We ran r2SCAN+rVV10 on rescaled r2SCAN geometries on the V_Ti–O complex in N2TaTi [I41/amd] (O environment Ti_1Ta_2N_3) (remark: not checked against measurements; the real crystal is probably full of vacancies, unlike this ideal one) and found that its binding energy of interstitial O to the vacancy (positive if they attract, without zero-point energy) is 0.86 eV and its binding energy of interstitial O to the vacancy (positive if they attract, with zero-point energy from r2SCAN) is 0.87 eV.